Calculated properties

intermetallic Ba2Cu4Zn5 (C2/m) / BLYP / density of states within about 0.4 eV of the Fermi energy: 0.444 states/eV per atom